DFT results

## TlAgMg2F6 (Fm-3m)
r2SCAN results
density: 6.17 g cm⁻³
energy above the convex hull of competing phases: 19 meV per atom
cohesive energy per atom: 4.27 eV/atom

## Ni2CoTeO6 (R-3, No. 148)
r2SCAN results
maximum local magnetic moment: 2.52 μB
magnetic polarization J: 0.00 T
magnetic energy difference ΔE = E_other − E_FM (lowest-energy other order): -19.2 meV per magnetic atom

## CrZrF6 (I4/mmm)
r2SCAN results
density: 3.07 g cm⁻³
energy above the convex hull of competing phases: 55 meV per atom
cohesive energy per atom: 5.31 eV/atom

## K4Nb4V2O17 (P-3m1, No. 164)
r2SCAN+rVV10 results
average volume per atom: 14.0 Å³ per atom

## LaGdI5Br (P1, No. 1)
r2SCAN results
computed band gap: 2.70 eV

## Lu2Ni5Zn12 (R-3m)
r2SCAN results
density: 8.85 g cm⁻³
energy above the convex hull of competing phases: 15 meV per atom
cohesive energy per atom: 2.90 eV/atom
DOS at the Fermi level: 0.48 per eV per atom

## CsFe3O4 (I41/amd, No. 141)
r2SCAN+U results
density: 3.49 g cm⁻³
energy above the convex hull of competing phases: 94 meV per atom

## Zr2InH (I4/mcm, No. 140)
r2SCAN results
magnetic moment: 0.00 μB/atom

## Na2Ta3W6H11 (Imm2, No. 44)
r2SCAN results
E_f: -0.10 eV/atom

## Mg2PtSi (P63/mmc, No. 194)
r2SCAN results
density: 6.69 g cm⁻³
cohesive energy per atom: 4.11 eV/atom
DOS at the Fermi level: 0.20 per eV per atom

## AuTlBi (I4/mmm, No. 139)
the learned potential PET-MAD, at its own relaxed structure and not DFT's results
volume V from ML-potential-only geometry optimization: 28.75 Å³ per atom
ΔE_f (MLIP-only relaxation): 0.023 eV/atom
E_hull (ML potential only, no DFT relaxation): 80 meV per atom

## CsLiMnO3 (Pmma, No. 51)
r2SCAN+U results
E_f: -1.94 eV/atom

## YCuS2 (P21/c)
r2SCAN results
modulus of rigidity: 45 GPa
modulus of elasticity in tension: 116 GPa

## Ba2YNbO6 (Fm-3m, No. 225)
r2SCANh results
magnetic moment: 0.00 μB/atom

## RhTeI (C2/m, No. 12)
HSE06 results
computed band gap: 1.17 eV

## Lu3Sb5O12 (I-43m, No. 217)
r2SCANh results
magnetic moment: 0.00 μB/atom